Simulation summary

1. α-alumina, Sb-for-Al substitution, charge -1, spin 1/2, about C3 symmetry, nucleus: Al with 6 O at 1.85 to 2.00 Å, 4.63 Å from the atom with the most spin, mean of 3 alike: PBEsol on HSE06 geometries (remark: the isotropic part lacks core polarization) isotropic ²⁷Al hyperfine coupling a 8.49 MHz, axial ²⁷Al hyperfine coupling b (A∥ = a + 2b) 0.60 MHz